columbite-type NiNb2O6 was studied in PBEsol+U, where its strongest infrared line equals 665 cm-1, its strongest infrared line's intensity equals 1580 km/mol, its total infrared intensity equals 11989 km/mol and its highest polar longitudinal frequency equals 868 cm-1.